Within PET-MAD-S 1.6 (machine-learned potential), tetragonal O8 Sc2 Ta1 V1 (I-4) (biaxial ε∥ = -1.5%, (001) plane) is found to have a cell volume per atom of 10.5 A^3/atom.

As measured, unstrained ScN (rock-salt, Fm-3m) has a smallest direct gap of 2.1 eV. rock-salt ScN (Fm-3m) (-0.75% biaxial strain in the (001) plane) was studied in HSE06, where its calculated minimum direct energy gap equals 1.969 eV.

Within PET-OMAD-S (machine-learned potential), monoclinic As1 O10 P1 Sb2 (C2) is found to have a cell volume per atom of 13.1 A^3/atom.

An atomically thin sheet of C3 Ge2 Pb1 was studied in RPBE (remark: doubtful), where its work function Φ equals 3.93 eV.

Experiment gives SiO2 (amorphous) an electron mass of 0.5 m_e (film, tunnelling effective mass, thermally grown thin oxide, Fowler-Nordheim tunnelling). orthorhombic silicon dioxide (Ima2) (under biaxial strain of +2% in the (001) plane, other dimensions fixed) was studied in PBEsol, where its conduction-band effective mass equals 0.61 m₀.

Within PET-OMAD-S (machine-learned potential), cubic Ga3 Li1 (Pm-3m) (biaxial ε∥ = -1.6%, (111) plane) (remark: without LO-TO splitting) is found to have an ω_max(Γ) of 326 cm⁻¹.

trigonal Cd2 Mg1 S4 Zn1 (P3m1) ([11-20] axis strained uniaxially by -0.8%) was studied in LDA, where its conduction-band effective mass equals 0.15 m₀.

cubic Al1 Cs2 H6 In1 (Fm-3m) was studied in HSE03, where its calculated minimum direct energy gap equals 1.641 eV.